compound, space group, method, result
KTiCl3, P63/mmc, r²SCAN+rVV10, formation energy -2.05 eV/atom
MnTiP, "Pnma, #62", r2SCAN, shear modulus 123 GPa; Young's modulus 295 GPa
SnY, "Cmcm, #63", r2SCAN, formation energy -0.85 eV/atom
VKRb2Cl5, "P4/mmm, #123", HSE06, calculated band gap 3.94 eV